First-principles data

[DFT-r2SCAN] barium fluoride BaF₃ (Pmmn, #59): ω_max = 452 1/cm, maximum longitudinal phonon frequency at the Gamma point = 452 1/cm, first moment of the normalized phonon density of states = 180 1/cm, Debye temperature ΘD based on the mean phonon frequency ⟨ω⟩ = 345 K, widest gap in the phonon density of states = 105 1/cm, E_ZPE = 33.4 meV per atom